At the r2SCAN+rVV10 level, the reaction Si-O-H* + Zr(NMe2)4 → Si-O-Zr(NMe2)3* + HNMe2 (next cycle's ligand exchange; following O-H* + SiCl4 → O-SiCl3* + HCl and then O-SiCl3* + H2O → O-SiCl2(OH)* + HCl and then O-SiCl2(OH)* + H2O → O-SiCl(OH)2* + HCl and then O-SiCl(OH)2* + H2O → O-Si(OH)3* + HCl; the grafted Si is bonded to one O of the surface) on α-cristobalite SiO2(101) surface with 4.9 single silanol groups/nm² (simulation box cross-sectional area: 1.63 nm2) shows a zero-point correction to the adsorption energy before reaction of 0.02 eV and a zero-point correction to the reaction energy (from the separated reactants to the separated products) of 0.03 eV.